[hybrid DFT (HSE06)] NiAl2Se4 (R-3m): calculated bandgap energy = 2.09 eV
[DFT (r2SCAN)] Pd2MnGa (I4/mmm): ρλ product along the least favorable axis = 18.8 ×10⁻¹⁶ Ω m²
[DFT (r2SCAN)] cubic RhRuMnTi (F-43m, cubic): Ti 3d orbital occupancy per atom = 2.7, occupied Ti 3d band center relative to the Fermi level = -2.54 eV, Mn 3d orbital occupancy per atom = 5.5, occupied Mn 3d band center relative to the Fermi level = -2.87 eV, Ru 4d orbital occupancy per atom = 7.5, occupied Ru 4d band center relative to the Fermi level = -2.46 eV
[DFT (r2SCAN)] cubic ZnRhNiFe (F-43m, cubic): unscreened free-electron (Drude) plasma energy = 5.62 eV, lowest-energy plasmon = 14.64 eV, fraction of incident sunlight absorbed by an opaque specimen = 39 %, luminous transmittance T_lum for a 10 nm thin film = 15 %, average interband dielectric loss factor ε″ over the 800–2500 nm band = 19
[DFT (r2SCAN)] monoclinic SrBa2F8 (C2/m, monoclinic): CBM effective mass = 11.00 m_0
[r2SCAN+rVV10] rhombohedral PtY8Sb3Te4 (R-3m, rhombohedral): electronic DOS at the Fermi energy = 0.36 per eV per atom
[r2SCAN+rVV10] trigonal BiPbKCl6 (P-31c, trigonal): valence-band separation Ev1 − Ev2 = 0.08 eV
[DFT (r2SCAN)] monoclinic SnYSr2O6 (P21/c, monoclinic), Mössbauer signal from 119Sn nuclei: isomeric shift of Sn referred to CaSnO3 or SnO2 = 0.08 mm/s, Sn Mössbauer ΔEQ = -0.11 mm/s, electric field gradient Vzz at Sn = 1.29 ×10²¹ V/m², tin electric field gradient (EFG) asymmetry parameter = 0.41
[hybrid DFT (HSE06)] monoclinic Fe2MgAsO4 (C2/c, monoclinic): calculated bandgap energy = 0.24 eV
[DFT (r2SCAN)] LaMg3In4 (P4/mmm): mean Bader basin volume V_Bader of La = 25.2 Å^3, mean Bader basin volume V_Bader of Mg = 9.4 Å^3, mean Bader basin volume V_Bader of In = 36.2 Å^3
[r2SCAN+rVV10] monoclinic AuAgTeSe3 (P21/m, monoclinic): calculated bandgap energy = 0.00 eV
[DFT (r2SCAN)] V2Re (I4/mmm): volume-normalized absorption cross section of a small nanosphere in water (400–700 nm) = 9.3 μm²/μm³, volume-normalized absorption cross section of a small nanosphere in water (700–1350 nm) = 4.0 μm²/μm³